Computed values

| formula | symmetry | case | theory | remark | result |
|---|---|---|---|---|---|
| ordered In$_{0.5}$Ga$_{0.25}$Al$_{0.25}$Sb | Pmm2 | biaxial ε$_∥$ = +1%, (001) plane | SevenNet-l3i5 (machine-learned potential) | - | E$_{strain}$ 1.042 meV per atom; average in-plane stress (σ$_{xx}$ + σ$_{yy}$)/2 (tensile > 0) 0.502 GPa |
| Ge3Si5 | Amm2 | - | CHGNet 0.3.0 (machine-learned potential) | without LO-TO splitting | ω$_{max}$(Γ) 341 cm-1 |